First-principles data

crystal	space group	theory	remark	electron band mass [m_e]
Mg2Ge2P3As	C2, No. 5	WC	doubtful	0.34
B5P2As2Sb	R3m, No. 160	r2SCAN meta-GGA	-	0.30
Ba2Zn2O2SeTe	P3m1, No. 156	DFT (PBEsol)	-	0.21
GaAl2PAs2	I-4m2, No. 119	PBEsol+SOC	doubtful	0.33